Simulation summary

Cr substitutional at the S site of freestanding single-layer 2H-MoS₂ by r2SCAN+rVV10 (remark: not checked against measurements) → formation energy when neutral (from bcc Cr and α-S) 3.78 eV
V substituting for Se in a free-standing 2H-WSe₂ monolayer by r2SCAN+rVV10 (remark: not checked against measurements) → formation energy when neutral (from bcc V and solid Se) 3.91 eV
substitutional Nb on the Zr site in freestanding 1T-ZrSe₂ monolayer by HSE06 (remark: not checked against measurements) → formation energy when neutral (from bcc Nb and hcp Zr) 2.26 eV
Bi_In point defect in suspended monolayer InSe by r2SCAN+rVV10 (remark: not checked against measurements) → formation energy when neutral (from solid Bi and solid In) 1.81 eV
B on S's site in free-standing monolayer 2H-WS2 by rev-vdW-DF2 (remark: a lower bound, as the guest's own compounds aren't counted; not checked against measurements) → formation energy when neutral (W-rich, with B from α-B) 2.85 eV, formation energy when neutral (S-rich, with B from α-B) 4.09 eV
Co interstitial impurity inside a free-standing octahedral (1T) PtSe₂ monolayer by HSE06 (remark: depends on the cell's size; a hybrid suits the metal reservoir poorly; not checked against measurements) → formation energy when neutral (from hcp Co) 1.09 eV
Sn monovacancy in a freestanding 1T-phase SnS₂ monolayer by rev-vdW-DF2 (remark: the same atoms are lower as another defect; depends on the cell's size; not checked against measurements) → formation energy when neutral (from α-Sn) 3.87 eV, formation energy when neutral (Sn-rich) 3.87 eV, formation energy when neutral (S-rich) 2.76 eV
Mg on Mo's site in free-standing monolayer 2H-MoTe2 by HSE06 (remark: a lower bound, as the guest's own compounds aren't counted; not checked against measurements) → formation energy when neutral (Mo-rich, with Mg from hcp Mg) 2.31 eV, formation energy when neutral (Te-rich, with Mg from hcp Mg) 1.31 eV
Ta substitutional at the Mo site of freestanding single-layer 2H-MoSe₂ by r2SCAN+rVV10 (remark: not checked against measurements) → formation energy when neutral (from bcc Ta and bcc Mo) -0.30 eV
substitutional Ta on the Hf site in freestanding 1T-HfS₂ monolayer by HSE06 (remark: not checked against measurements) → formation energy when neutral (from bcc Ta and hcp Hf) 2.40 eV
single Ga vacancy in a freestanding GaTe monolayer by r2SCAN+rVV10 (remark: not checked against measurements) → formation energy when neutral (from solid Ga) 2.21 eV, formation energy when neutral (Ga-rich) 2.21 eV, formation energy when neutral (Te-rich) 1.49 eV
adatom of S on the S face on free-standing monolayer MoSSe (Janus 2H) by HSE06 (remark: not checked against measurements) → formation energy when neutral (from α-S) 1.14 eV
H on S's site in free-standing monolayer 1T-ZrS2 by HSE06 (remark: depends on the cell's size; not checked against measurements) → formation energy when neutral (from H2 gas and α-S) 2.59 eV